Crystal, Space group, System, Functional, Result
Ga4NPAs2, "Pmm2, #25", "S(P), 1/4 substitution", hybrid DFT (HSE06), average DOS within approximately ±0.4 eV of the Fermi level 0.081 states/eV per atom
wurtzite boron phosphide, -, "(10-10) face, 13.8 Å slab", DFT-LDA, VBM depth below vacuum 5.15 eV